1. F/a-SiO₂ at 4.1 F atoms nm⁻², O atom (in C2H4O; bonded to C, and to Si of the surface) of reacted MeCHO (inserted into a surface Si-O bond), at a coverage of 0.69/nm²: r2SCAN+rVV10 (remark: one small patch, and a learned potential made the glass; the surface is metastable, as it has a lower form; other products may be lower) O-C bond distance 1.41 Å, O–Si bond length to the surface 1.62 Å, height above the topmost non-hydrogen atom of the adsorbate-free surface -2.1 Å
2. amorphous Al₂O₃ surface at a coverage of 7.2 OH per nm², O atom (bonded to C, and to Al of the surface) of intact adsorbed HCOOH, at a coverage of 0.90/nm²: r2SCAN+rVV10 (remark: one small patch, and a learned potential made the glass; the surface is metastable, as it has a lower form; at best metastable, as a reacted form is lower) O-C bond distance 1.24 Å, O–Al bond length to the surface 1.97 Å, height above the topmost non-hydrogen atom of the adsorbate-free surface -0.1 Å